At the r2SCAN meta-GGA level, Zn on Si's site next to interstitial Li in diamond cubic Si [Fd-3m] (charge -1, C3v symmetry, atom: the defect's Li, with 1 Zn and 9 Si as neighbours) shows a maximum eigenvalue of the atom's 3×3 on-site Hessian block (all other atoms frozen) of 4.86 eV/Å², an on-site force constant along the intermediate principal axis (all other atoms fixed) of 3.78 eV/Å² and a smallest eigenvalue of the on-site force-constant matrix with all other atoms held fixed of 3.74 eV/Å².

According to r2SCAN meta-GGA, C on Si's site next to interstitial C in 4H-SiC [P63mc] (4H polytype, charge +1, Cs symmetry, atom: one of the defect's two C, with 3 C as neighbours) has a maximum eigenvalue of the atom's 3×3 on-site Hessian block (all other atoms frozen) of 55.6 eV/Å², an on-site force constant along the intermediate principal axis (all other atoms fixed) of 31.7 eV/Å² and a smallest eigenvalue of the on-site force-constant matrix with all other atoms held fixed of 11.0 eV/Å².

According to r2SCAN meta-GGA, Sr(Hf)-C(O) in monoclinic hafnium oxide (charge -2, at a 3-fold site of O, C1 symmetry, atom: the defect's C, with 1 O, 3 Hf and 1 Sr as neighbours) has a maximum eigenvalue of the atom's 3×3 on-site Hessian block (all other atoms frozen) of 32.4 eV/Å², an on-site force constant along the intermediate principal axis (all other atoms fixed) of 12.8 eV/Å² and a smallest eigenvalue of the on-site force-constant matrix with all other atoms held fixed of 8.96 eV/Å².

At the r2SCAN meta-GGA level, F(O)-F(O) in quartz (silica) [P3_221, No. 154] (charge 0, C1 symmetry, atom: the defect's F with the longer distance to its nearest Si, with 1 Si as neighbours) (remark: the structure may be metastable in r2SCAN) shows a maximum eigenvalue of the atom's 3×3 on-site Hessian block (all other atoms frozen) of 31.9 eV/Å², an on-site force constant along the intermediate principal axis (all other atoms fixed) of 5.87 eV/Å² and a smallest eigenvalue of the on-site force-constant matrix with all other atoms held fixed of 2.54 eV/Å².